- ordered Hf₀.₅Zr₀.₅O₂ in Pc, monoclinic, Ti_Hf-Al_Zr pair, polar orthorhombic phase, Hf and Zr in alternate (001) planes, charge -2, spin 1/2, about C1 symmetry, nucleus: O with 1 Ti at 2.11 Å, 2 Zr at 2.15 to 2.31 Å and 1 Hf at 2.18 Å, 2.11 Å from the atom with the most spin: r2SCAN on HSE06 geometries (remark: in a test radical the isotropic part was over 25% off the all-electron value) isotropic ¹⁷O hyperfine coupling a 0.07 MHz, axial ¹⁷O hyperfine coupling b (A∥ = a + 2b) -1.79 MHz
- ZrSi2 in Cmcm, free-standing 0.84 nm diameter [001] nanowire, 12 atoms per repeat, as Zr4Si8: RPBE on rescaled r2SCAN geometries (remark: not checked against measurements) excess energy over the bulk crystal (0 K) 0.885 eV/atom, excess energy per nominal surface area (0 K) 1.75 J/m²
- cubic Co (cobalt) in Fm-3m, cubic, Ru_Co + O_i defect complex, supercell with 108 lattice sites: RPBE on rescaled r2SCAN geometries (remark: not checked against measurements) binding energy (of the most stable configuration found, positive if they attract) -0.015 eV
- reaction HfH(cyclo[CCHCHCHCH])Cp(NH)Cl* → HfHCp(NH)Cl* + cyclo[CCHCHCHCH]* on Hf/N-terminated HfN(100): optB88-vdW//rev-vdW-DF2 (remark: this method puts whole depositions too far uphill) reaction energy (each species adsorbed separately) 0.58 eV
- AlAs (F-43m) at 6.25% Ge occupancy of the Al site (1.4×10²¹ Ge atoms per cm³), neutral dopants in a periodic supercell, undoped r2SCAN lattice parameters, without SOC: LAK on r2SCAN geometries (remark: not checked against measurements) shift of the valence band edge on doping (aligned at the host's cores) -0.030 eV, spectral weight kept by the valence band edge 99 %, share of the valence band edge on Ge 1.6 %, spin splitting of the valence band edge (minority minus majority) 0.028 eV, shift of the conduction band edge on doping (aligned at the host's cores) -0.051 eV, spectral weight kept by the conduction band edge 99 %
- the reaction Si2H6* → SiH3SiH2* + H* on Mo(321) precovered with 5.4 Si per nm², 1.11 nm² cell: harmonic transition-state theory on RPBE//rev-vdW-DF2 log10 of the reaction probability per collision from the gas (300 °C) 0.0
- Ti2AlC in P63/mmc, interstitial Cd: PBEsol on r2SCAN geometries (remark: not checked against measurements; it pushes an atom of Al off its site) solution energy (against bulk Cd) 1.52 eV
- CdTe (cadmium telluride), Hᵢ, charge state -1: r²SCAN Bader charge of Cd (mean over 2 atoms 2.0 Å from the defect's centre) 0.66 e, Bader charge of Cd (mean over 2 atoms 3.0 Å from the defect's centre) 0.62 e, Bader charge of Te (one atom 3.3 Å from the defect's centre) -0.63 e, Bader charge of Te (mean over 4 atoms 3.4 Å from the defect's centre) -0.59 e, Bader charge of Te (one atom 3.5 Å from the defect's centre) -0.59 e, Bader charge of Te (mean over 2 atoms 5.3 Å from the defect's centre) -0.58 e